Computed values

Crystal, System, Theory, Remark, Result
outward diffusion of S at the Al-terminated γ-TiAl(110) surface, "indices of the four-atom cell, 1.5 S atoms/nm², from its most stable site 2.15 to 5 Å deep to that up to 2.15 Å deep", BEEF-vdW + harmonic transition-state theory on rescaled rev-vdW-DF2 geometries and vibrations, "not checked against measurements; metastable, as a structure with a displaced host atom lies lower", log₁₀(k/s⁻¹) at 200 °C -4.7; log₁₀(k/s⁻¹) at 300 °C -1.6; log₁₀(k/s⁻¹) at 400 °C 0.6
"Si(100)-(2×1), with one Cl on each dimer atom", "etch step (*Si)2SiCl2 + Br(g) → (*Si)SiBrCl2 + *Si• (Br• breaking the Si-Si back bond; once the site has reacted with 1 Cl2), 1.18 nm² cell", HSE06-D3(BJ)//r2SCAN+rVV10 with a CCSD(T) cluster correction, this method missed its lab check on barriers; includes the strain of a crowded layer; semilocal DFT tends to lower or remove radicals' barriers; the path was followed in a higher electronic state; without the halogen atom's spin-orbit coupling, apparent activation barrier relative to the separated reactants 0.10 eV